compound; symmetry; case; functional; result
ThMo6Te8; R-3; neutral Te vacancy, Te-rich; DFT (r2SCAN); E_form 2.2 eV
Zn2Be2SeS3; Pmn21; carriers: holes; HSE06 with spin-orbit coupling where it matters, at 300 K; valence-band DOS effective mass m_d* from HSE06 0.90 m_0
CoFe2Nb2Si; Cmcm; (1 1 1)-oriented surface; DFT (r2SCAN); surface energy 2.7 J/m^2
NiGe2O6; P42/mnm; -; DFT (r2SCAN); average volume per atom 9 Å^3/atom